We ran RPBE-D3//r2SCAN+rVV10 on hexafluoroacetylacetone (enol) adsorbed on Si(100)-(2×1), with one H on each dimer atom (coverage 0.85 per nm², reacted: C5H3O2F6 (with H from the surface, on Si)) (remark: not checked against measurements; other products may be lower) and found that its reactive adsorption energy E_ads vs. gas-phase adsorbate (more negative = stronger binding) is -1.24 eV.